When the vanadium titanium rhenium sulfide V2TiReS8 (Pm, No. 6) is calculated with r²SCAN+D3(BJ) (remark: doubtful: a missing or small moment may come from starting with too little spin, or none), the energy of formation is -1.1 eV/atom. When the zinc selenide ZnSe (initial structure: zinc blende) is calculated with HSE06 hybrid DFT (remark: doubtful: it includes the strain energy of another functional's geometry), the energy relative to the rocksalt structure is -329.7 meV/atom. When the silver copper indium sulfide Ag2CuInS4 (Ama2, No. 40) is calculated with vdW-DF-cx (remark: doubtful: it includes the strain energy of another functional's geometry), the energy of formation is -0.3 eV/atom. When BaMg2 intermetallic (C2/c, No. 15) is calculated with DFT (PBEsol), the density of states within about 0.4 eV of the Fermi level is 0.940 states/eV per atom.